DFT results

Within PBEsol (partly with r2SCAN force constants) + T-matrix and Boltzmann transport, aluminum-site zirconium (Zr_Al) in alpha-alumina (neutral, 1 unpaired electron, 1e20 defects/cm³) (remark: the same calculation in r2SCAN missed its lab check; leaves out scattering by the defect's spin or reorientation; sensitive to a small gap between the defect's levels) is found to have an average phonon-defect relaxation rate 1/τ at 2 THz, force-constant change only of 1.6 ns⁻¹, an average phonon-defect relaxation rate 1/τ at 3 THz, force-constant change only of 9.7 ns⁻¹, an average phonon-defect relaxation rate 1/τ at 4 THz, force-constant change only of 39 ns⁻¹, an average phonon-defect relaxation rate 1/τ at 6 THz, force-constant change only of 180 ns⁻¹, an average phonon-defect relaxation rate 1/τ at 8 THz, force-constant change only of 130 ns⁻¹ and an average phonon-defect relaxation rate 1/τ at 12 THz, force-constant change only of 140 ns⁻¹.
Within r2SCAN + T-matrix and Boltzmann transport, gallium-site arsenic (As_Ga) in indium gallium zinc oxide (R3m, no. 160) (ordered model, charge +2, no free-carrier scattering, 1e20 defects/cm³) (remark: this method missed its lab check on dopants that give free carriers; the defect's scattering is probably a little low; the real, disordered material conducts heat much less well) is found to have an average phonon-defect relaxation rate 1/τ at 0.5 THz, force-constant change only of 0.0079 ns⁻¹.
Within r2SCAN + T-matrix and Boltzmann transport, interstitial nitrogen (N_i) in diamond cubic silicon (Fd-3m, no. 227) (charge -1, no free-carrier scattering, 1e20 defects/cm³) (remark: this method missed its lab check on dopants that give free carriers; rough, as an atom is too loosely held to be harmonic; its structure depends on the supercell's size) is found to have an average phonon-defect relaxation rate 1/τ at 1 THz, force-constant change only of 0.030 ns⁻¹, an average phonon-defect relaxation rate 1/τ at 1.5 THz, force-constant change only of 0.32 ns⁻¹, an average phonon-defect relaxation rate 1/τ at 2 THz, force-constant change only of 81 ns⁻¹, an average phonon-defect relaxation rate 1/τ at 3 THz, force-constant change only of 18 ns⁻¹, an average phonon-defect relaxation rate 1/τ at 4 THz, force-constant change only of 91 ns⁻¹ and an average phonon-defect relaxation rate 1/τ at 6 THz, force-constant change only of 44 ns⁻¹.
Interstitial Ti in cubic BAs (F-43m) (charge +1, 3 unpaired electrons, no free-carrier scattering, 1e20 defects/cm³) was studied in PBEsol (partly with r2SCAN force constants) + T-matrix and Boltzmann transport (remark: the same calculation in r2SCAN missed its lab check on dopants that give free carriers; leaves out scattering by the defect's spin or reorientation), where its average phonon-defect relaxation rate 1/τ at 1.5 THz, force-constant change only equals 0.23 ns⁻¹, its average phonon-defect relaxation rate 1/τ at 2 THz, force-constant change only equals 0.81 ns⁻¹, its average phonon-defect relaxation rate 1/τ at 3 THz, force-constant change only equals 5.8 ns⁻¹, its average phonon-defect relaxation rate 1/τ at 4 THz, force-constant change only equals 56 ns⁻¹, its average phonon-defect relaxation rate 1/τ at 6 THz, force-constant change only equals 130 ns⁻¹ and its average phonon-defect relaxation rate 1/τ at 8 THz, force-constant change only equals 80 ns⁻¹.
Within HSE06 (partly with r2SCAN force constants) + T-matrix and Boltzmann transport, zinc-site cerium (Ce_Zn) in wurtzite zinc oxide (P63mc, no. 186) (charge +2, no free-carrier scattering, 1e20 defects/cm³) (remark: the same calculation in r2SCAN missed its lab check on dopants that give free carriers; the defect's scattering is probably a little low) is found to have an average phonon-defect relaxation rate 1/τ at 1.5 THz, force-constant change only of 61 ns⁻¹, an average phonon-defect relaxation rate 1/τ at 2 THz, force-constant change only of 74 ns⁻¹, an average phonon-defect relaxation rate 1/τ at 3 THz, force-constant change only of 76 ns⁻¹ and an average phonon-defect relaxation rate 1/τ at 4 THz, force-constant change only of 62 ns⁻¹.
Within PBEsol (partly with r2SCAN force constants) + T-matrix and Boltzmann transport, interstitial hydrogen (H_i) in argutite (germanium dioxide) (charge +1, no free-carrier scattering, 1e20 defects/cm³) (remark: the same calculation in r2SCAN missed its lab check on dopants that give free carriers; the defect's scattering is probably a little low) is found to have an average phonon-defect relaxation rate 1/τ at 1.5 THz, force-constant change only of 0.17 ns⁻¹, an average phonon-defect relaxation rate 1/τ at 2 THz, force-constant change only of 0.47 ns⁻¹, an average phonon-defect relaxation rate 1/τ at 3 THz, force-constant change only of 2.4 ns⁻¹, an average phonon-defect relaxation rate 1/τ at 4 THz, force-constant change only of 11 ns⁻¹, an average phonon-defect relaxation rate 1/τ at 6 THz, force-constant change only of 31 ns⁻¹ and an average phonon-defect relaxation rate 1/τ at 8 THz, force-constant change only of 30 ns⁻¹.
Silicon-site niobium (Nb_Si) in 4H-silicon carbide (4H polytype, quasi-cubic (k) Si site, neutral, 1 unpaired electron, 1e20 defects/cm³) was studied in HSE06 (partly with r2SCAN force constants) + T-matrix and Boltzmann transport (remark: the same calculation in r2SCAN missed its lab check; leaves out scattering by the defect's spin or reorientation; rough, as its electronic state depends on the k-points; the force constants are rough), where its average phonon-defect relaxation rate 1/τ at 2 THz, force-constant change only equals 1.7 ns⁻¹, its average phonon-defect relaxation rate 1/τ at 3 THz, force-constant change only equals 45 ns⁻¹, its average phonon-defect relaxation rate 1/τ at 4 THz, force-constant change only equals 140 ns⁻¹, its average phonon-defect relaxation rate 1/τ at 6 THz, force-constant change only equals 140 ns⁻¹, its average phonon-defect relaxation rate 1/τ at 8 THz, force-constant change only equals 110 ns⁻¹ and its average phonon-defect relaxation rate 1/τ at 12 THz, force-constant change only equals 66 ns⁻¹.
Interstitial arsenic (As_i) in monoclinic gallium oxide (charge +5, no free-carrier scattering, 1e20 defects/cm³) was studied in r2SCAN + T-matrix and Boltzmann transport (remark: this method missed its lab check on dopants that give free carriers; the defect's scattering is probably a little low; the longest shear waves are probably too slow), where its average phonon-defect relaxation rate 1/τ at 1 THz, force-constant change only equals 2.2 ns⁻¹.
Germanium-site oxygen (O_Ge) in zinc blende GeSi (ordered model, charge -1, 1 unpaired electron, O relaxed off the site, like an interstitial beside a vacancy, no free-carrier scattering, 1e20 defects/cm³) was studied in HSE06 (partly with r2SCAN force constants) + T-matrix and Boltzmann transport (remark: the same calculation in r2SCAN missed its lab check on dopants that give free carriers; leaves out scattering by the defect's spin or reorientation; from a small supercell, whose images affect the defect strongly; the real, disordered material conducts heat much less well), where its average phonon-defect relaxation rate 1/τ at 0.5 THz, force-constant change only equals 0.072 ns⁻¹, its average phonon-defect relaxation rate 1/τ at 1 THz, force-constant change only equals 1.4 ns⁻¹, its average phonon-defect relaxation rate 1/τ at 1.5 THz, force-constant change only equals 14 ns⁻¹, its average phonon-defect relaxation rate 1/τ at 2 THz, force-constant change only equals 170 ns⁻¹, its average phonon-defect relaxation rate 1/τ at 3 THz, force-constant change only equals 110 ns⁻¹ and its average phonon-defect relaxation rate 1/τ at 4 THz, force-constant change only equals 120 ns⁻¹.
Interstitial hydrogen (H_i) in cubic zinc selenide (charge +1, no free-carrier scattering, 1e20 defects/cm³) was studied in HSE06 (partly with r2SCAN force constants) + T-matrix and Boltzmann transport (remark: the same calculation in r2SCAN missed its lab check on dopants that give free carriers; the defect's scattering is probably a little low; rough, as an atom is too loosely held to be harmonic), where its average phonon-defect relaxation rate 1/τ at 0.5 THz, force-constant change only equals 0.52 ns⁻¹, its average phonon-defect relaxation rate 1/τ at 1 THz, force-constant change only equals 28 ns⁻¹, its average phonon-defect relaxation rate 1/τ at 1.5 THz, force-constant change only equals 80 ns⁻¹, its average phonon-defect relaxation rate 1/τ at 2 THz, force-constant change only equals 50 ns⁻¹ and its average phonon-defect relaxation rate 1/τ at 3 THz, force-constant change only equals 42 ns⁻¹.